{"compound": "GaN (gallium nitride)", "system": "N_{Ga}, net spin 1 μB at charge +1 and 0 μB at charge 0", "method": "HSE06 + one-dimensional multiphonon theory", "remark": "from an extrapolated curve; other routes probably dominate; such values missed their lab check badly, and real capture can be far faster", "hole capture cross section by direct multiphonon emission at 300 K for the defect in charge state 0 [cm²]": 3.3e-23, "hole capture cross section by direct multiphonon emission at 150 K for the defect in charge state 0 [cm²]": 7.9e-24, "hole capture cross section by direct multiphonon emission at 450 K for the defect in charge state 0 [cm²]": 1.6e-22, "nonradiative hole capture coefficient at 300 K, direct multiphonon emission, for a centre initially in charge state 0 [cm³/s]": 3.3e-16, "E_a of the hole-capture cross-section σ_p(T) around 300 K (initial charge state q = 0) [eV]": 0.09}